Calculations on the reaction Si-O + NH3 → Si-NH2 + H-O of one molecule with one Si-O bond in vitreous HfSiO4 (single representative site in the absence of the molecule, bond length 1.62 Å, bond angle 133° at O, nearest neighbors 4 O for the attacked Si and 2 Si for the leaving O) with r2SCAN+rVV10 (remark: a learned potential made the glass) yield a Bader charge on the attacked Si atom of 3.25 e and a Bader charge on the leaving O atom of -1.62 e.
Calculations on the reaction Si-O + NH3 → Si-NH2 + H-O of one molecule with one Si-O bond in vitreous CaMgSi2O6 (at the TS, attacked Si[4O] on a representative 1.68 Å bond, leaving O[2Si, 1Mg] at 96° and 126° to the bond) with r2SCAN+rVV10 (remark: a learned potential made the glass; other bonds change too) yield a Bader charge on the attacked Si atom of 3.19 e, a Bader charge on the leaving O atom of -1.52 e, a q_Bader(N of the molecule) of -1.61 e and a Bader charge of the transferred hydrogen of 0.57 e.
Calculations on the reaction Si-C + HBr → Si-Br + H-C of one molecule with one Si-C bond in organosilicate glass (SiCOH) with CH2 as a quarter of its bridges (modelled as Si32C16O48H32) (at one 1.85 Å bond picked as typical, with the attacked Si bonded to 2 O and 2 C, and the leaving C to 2 H and 2 Si at angles of 109°, 109° and 110° to the bond, with the molecule beside it, before it reacts) with r2SCAN+rVV10 (remark: the glass is a bond-switching model) yield a Bader charge on the attacked Si atom of 3.02 e, a Bader charge on the leaving C atom of -1.50 e, a q_Bader(Br of the molecule) of -0.14 e and a Bader charge of the transferred hydrogen of 0.15 e.
With r2SCAN+rVV10, we obtain for the reaction Si-O + CH3OH → Si-OCH3 + H-O of one molecule with one Si-O bond in amorphous SiO2 with one OH group to six Si (modelled as Si36O75H6) (at one 1.61 Å bond picked for a low product, with the attacked Si bonded to 4 O, and the leaving O to 2 Si at an angle of 141° to the bond, with the molecule beside it, before it reacts) (remark: the glass is a bond-switching model) a Bader charge on the attacked Si atom of 3.27 e, a Bader charge on the leaving O atom of -1.62 e, a q_Bader(O of the molecule) of -1.30 e and a Bader charge of the transferred hydrogen of 0.68 e.
With r2SCAN+rVV10, we obtain for the reaction Si-O + HCl → Si-Cl + H-O of one molecule with one Si-O bond in a-SiOₓ (x = 1.5, Si44O66 model) (one 1.63-Å bond, selected as giving a low product energy, whose attacked Si carries 4 O and whose leaving O carries 2 Si set at 153° to the bond, before the molecule is present) (remark: the glass is a bond-switching model) a Bader charge on the attacked Si atom of 3.27 e and a Bader charge on the leaving O atom of -1.64 e.
Calculations on the reaction Si-Si + NH3 → Si-NH2 + H-Si of one molecule with one Si-Si bond in a-SiOₓ (x = 1.75, Si40O70 model) (final state, representative 2.35 Å Si–Si bond, attacked Si with 3 O + 1 Si neighbours, leaving Si with 3 O + 1 Si neighbours at 102°, 103°, 132° to the bond) with r2SCAN+rVV10 (remark: the glass is a bond-switching model; other bonds change too) yield a Bader charge on the attacked Si atom of 3.22 e, a Bader charge on the leaving Si atom of 3.15 e, a q_Bader(N of the molecule) of -1.67 e and a Bader charge of the transferred hydrogen of -0.68 e.